Computed values

Crystal  Symmetry  Theory  Result
WLa₂C₃  #64  r2SCAN meta-GGA  mh* (∥ a) 0.45 mₑ; hole mass along the b-axis 0.79 mₑ; hole mass parallel to the c-axis 0.87 mₑ
AuNa₂Sb  #63  r²SCAN+rVV10  hole mass parallel to the c-axis 0.14 mₑ; mh* (∥ a) 0.95 mₑ; hole mass along the b-axis 1.2 mₑ
Ta₃TeBr₇  #8  r²SCAN+rVV10  hole mass along the b-axis 4.8 mₑ; mh at 3° to [001] 7.8 mₑ; effective hole mass along a direction tilted 3° from the normal to the b–c plane 14 mₑ
CeTlCsF₆  #149  r2SCAN meta-GGA  mh* (ab plane) 44 mₑ; hole mass parallel to the c-axis 18 mₑ
GaLiCs₂Cl₆  #164  r²SCAN+rVV10  mh* (ab plane) 2.5 mₑ; hole mass parallel to the c-axis 3.0 mₑ
HfYb₂H₈  #44  r2SCAN meta-GGA  hole mass parallel to the c-axis 4.2 mₑ; mh* (∥ a) 4.8 mₑ; hole mass along the b-axis 10 mₑ
Rb2AgCl3  Pnma  r²SCAN+rVV10  hole mass along the b-axis 2.4 mₑ
CaNaHCl₂  #129  r2SCAN meta-GGA  mh* (ab plane) 4.3 mₑ